According to RPBE on r2SCAN geometries, vacancy-mediated K diffusion in TiN (space group Fm-3m, no. 225) (substitutional on the Ti site, paired with V_Ti) (remark: not checked against measurements; activation energies built on it missed their lab check) has a barrier to long-range 3D migration of 3.21 eV and a peak energy of the highest impurity–vacancy exchange step, measured from the most strongly bound impurity–vacancy pair of 1.87 eV.